DFT results

* KH4Cl5 (space group I4_1/a, no. 88): r2SCAN meta-GGA electron effective mass m* 0.51 m_e
* Ra(OH)2·H2O (space group Pmc2_1, no. 26): r2SCAN+rVV10 electron effective mass m* 0.42 m_e
* C12H20MnN6O8S2 (space group C2/m, no. 12): r2SCAN+rVV10 electron effective mass m* 4.70 m_e
* NpCsSe2 (space group P6_3/mmc, no. 194): r2SCAN+rVV10 electron effective mass m* 0.45 m_e
* Bi2SrB4O10 (space group P-1, no. 2): r2SCAN meta-GGA electron effective mass m* 3.70 m_e
* FeMgGe2O6 (space group P2_1/c, no. 14): r2SCAN+U electron effective mass m* 0.39 m_e
* MgNb2Ir3Sb3 (space group Cc): r2SCAN meta-GGA electron effective mass m* 0.61 m_e
* K2NaO8 (space group P-1, no. 2): r2SCAN meta-GGA electron effective mass m* 5.10 m_e
* MgSrF4 (space group Cmcm, no. 63): r2SCAN meta-GGA electron effective mass m* 0.59 m_e
* Na3AgN4O12 (space group R32, no. 155): r2SCAN meta-GGA electron effective mass m* 2.00 m_e
* VCrNa2Se4 (space group P2/m, no. 10): r2SCAN meta-GGA electron effective mass m* 0.58 m_e
* KGd(SeO4)2 (space group P-3m1): r2SCAN meta-GGA electron effective mass m* 0.71 m_e
* MgCaSe2 (space group Cmcm, no. 63): r2SCAN+rVV10 electron effective mass m* 0.47 m_e
* A-type Lu2O3: r2SCAN meta-GGA electron effective mass m* 0.44 m_e
* Cr3TlO8 (space group C2/m, no. 12): r2SCAN+U electron effective mass m* 4.50 m_e
* K3ErY2O6 (space group C2/m): r2SCAN meta-GGA electron effective mass m* 0.69 m_e
* WLa2O6 (space group P2_12_12_1, no. 19): r2SCAN meta-GGA electron effective mass m* 3.30 m_e
* Al4Sc2Ba6O15 (space group P2/c, no. 13): r2SCAN meta-GGA electron effective mass m* 0.78 m_e
* GaKCs2P2 (space group Ibam, no. 72): r2SCAN+rVV10 electron effective mass m* 0.24 m_e
* Mg9Si5 (space group R32, no. 155): r2SCAN meta-GGA electron effective mass m* 0.37 m_e
* YSe2 (space group P21/c): r2SCAN meta-GGA electron effective mass m* 0.40 m_e
* SnMn3O8 (space group P6_3mc, no. 186): r2SCAN+U electron effective mass m* 1.40 m_e
* HfTl4S4 (space group P-1, no. 2): r2SCAN+rVV10 electron effective mass m* 0.73 m_e
* NpCr2Li3S6 (space group C2/m, no. 12): r2SCAN meta-GGA electron effective mass m* 2.00 m_e
* Sc2Pt2O7 (space group Fd-3m, no. 227): r2SCAN meta-GGA electron effective mass m* 1.10 m_e
* Na2NiAsO7C (space group P2_1/m, no. 11): r2SCAN+U electron effective mass m* 5.20 m_e
* Na2LiF3 (space group Immm): r2SCAN meta-GGA electron effective mass m* 0.64 m_e
* C16H19NO3S (space group P1, no. 1): r2SCAN+rVV10 electron effective mass m* 12.00 m_e
* Hf3Cu2Tl2Se8 (space group C2/m, no. 12): r2SCAN+rVV10 electron effective mass m* 0.63 m_e
* CuBi2SbS5 (space group Cmc2_1, no. 36): r2SCAN meta-GGA electron effective mass m* 0.46 m_e
* AuAsO2 (space group C2, no. 5): r2SCAN+rVV10 electron effective mass m* 0.32 m_e
* pyrite-type MgTe2 (space group Pa-3, no. 205): r2SCAN+rVV10 electron effective mass m* 0.58 m_e